Computed values

With GGA-PBEsol, we obtain for Hf2NiSi2 (space group C2/m) (remark: without LO-TO splitting) a maximum zone-center phonon frequency (no LO-TO splitting) of 433 cm⁻¹. Calculations on La2AlSi2 (space group Immm) with GGA-PBEsol (remark: without LO-TO splitting) yield a maximum zone-center phonon frequency (no LO-TO splitting) of 316 cm⁻¹. With PET-OMAD-S (machine-learned potential), we obtain for NbRuIrCu (space group Pmmm) (remark: without LO-TO splitting) a maximum zone-center phonon frequency (no LO-TO splitting) of 216 cm⁻¹. Calculations on MoB4 (space group Immm) with GGA-PBEsol (remark: without LO-TO splitting) yield a maximum zone-center phonon frequency (no LO-TO splitting) of 880 cm⁻¹. Calculations on ScCuNiGe2 (space group I-4m2) with MACE-MPA-0 (machine-learned potential) (remark: without LO-TO splitting) yield a maximum zone-center phonon frequency (no LO-TO splitting) of 265 cm⁻¹. Calculations on Si5Sn (space group Cmmm) with MACE-MPA-0 (machine-learned potential) (remark: doubtful: it relaxed to a cell whose proportions differ from the given one's by over 8%; without LO-TO splitting) yield a maximum zone-center phonon frequency (no LO-TO splitting) of 318 cm⁻¹. Calculations on C8H28F10N4O2Ti2 (space group P2_1/c) with GGA-PBEsol (remark: not the ground state; without LO-TO splitting) yield a maximum zone-center phonon frequency (no LO-TO splitting) of 3304 cm⁻¹. Calculations on WPd12 (space group Im-3) with GGA-PBEsol (remark: without LO-TO splitting) yield a maximum zone-center phonon frequency (no LO-TO splitting) of 234 cm⁻¹. With GGA-PBEsol, we obtain for Mn7Ni3 (space group C2/m) (remark: not the ground state; doubtful; without LO-TO splitting) a maximum zone-center phonon frequency (no LO-TO splitting) of 289 cm⁻¹. With SevenNet-0 (machine-learned potential), we obtain for Pb3Ge2O7 (space group R-3c) (remark: without LO-TO splitting) a maximum zone-center phonon frequency (no LO-TO splitting) of 746 cm⁻¹. With PET-OMat-S (machine-learned potential), we obtain for VPt5 (space group P4/mmm) (remark: without LO-TO splitting) a maximum zone-center phonon frequency (no LO-TO splitting) of 262 cm⁻¹. Calculations on NiGe2 (space group Fm-3m) with GGA-PBEsol (remark: without LO-TO splitting) yield a maximum zone-center phonon frequency (no LO-TO splitting) of 210 cm⁻¹. With PET-OMat-S (machine-learned potential), we obtain for HgAsP (space group P3m1) (remark: doubtful: it relaxed to a cell whose proportions differ from the given one's by over 8%; without LO-TO splitting) a maximum zone-center phonon frequency (no LO-TO splitting) of 411 cm⁻¹. Calculations on Sr2SiO4 (space group I4/mmm) with BEEF-vdW (remark: without LO-TO splitting) yield a maximum zone-center phonon frequency (no LO-TO splitting) of 583 cm⁻¹. Calculations on La2As4O8BrCl (space group I4/mmm) with MACE-MPA-0 (machine-learned potential) (remark: without LO-TO splitting) yield a maximum zone-center phonon frequency (no LO-TO splitting) of 532 cm⁻¹. Calculations on Ir4MgZnHf2 (space group I4/mmm) with PET-MAD-S 1.6 (machine-learned potential) (remark: without LO-TO splitting) yield a maximum zone-center phonon frequency (no LO-TO splitting) of 332 cm⁻¹. With GGA-PBEsol, we obtain for CaPdAl2Ge (space group I4mm) (remark: without LO-TO splitting) a maximum zone-center phonon frequency (no LO-TO splitting) of 323 cm⁻¹. With CHGNet 0.3.0+D3(BJ) (machine-learned potential), we obtain for C18H14O2S2 (space group P-1) (remark: without LO-TO splitting) a maximum zone-center phonon frequency (no LO-TO splitting) of 3224 cm⁻¹. Calculations on Zr4GaSi (space group I422) with PET-OMAD-S (machine-learned potential) (remark: without LO-TO splitting) yield a maximum zone-center phonon frequency (no LO-TO splitting) of 310 cm⁻¹. Calculations on Zr3TiC2Ga2 (space group P3m1) with GGA-PBEsol (remark: without LO-TO splitting) yield a maximum zone-center phonon frequency (no LO-TO splitting) of 602 cm⁻¹. Calculations on InAl3N3Sb (space group Cm) with PET-OMat-S (machine-learned potential) (remark: without LO-TO splitting) yield a maximum zone-center phonon frequency (no LO-TO splitting) of 764 cm⁻¹. With MACE-MPA-0 (machine-learned potential), we obtain for Pd6Au5Ag (space group P2/m) (remark: without LO-TO splitting) a maximum zone-center phonon frequency (no LO-TO splitting) of 168 cm⁻¹. With HSE, we obtain for ZrRuCoIn (space group F-43m) (remark: without LO-TO splitting) a maximum zone-center phonon frequency (no LO-TO splitting) of 217 cm⁻¹. Calculations on Ta6TiV3Ag2 (space group I4mm) with MACE-MPA-0 (machine-learned potential) (remark: doubtful: it relaxed to a cell whose proportions differ from the given one's by over 8%; without LO-TO splitting) yield a maximum zone-center phonon frequency (no LO-TO splitting) of 216 cm⁻¹.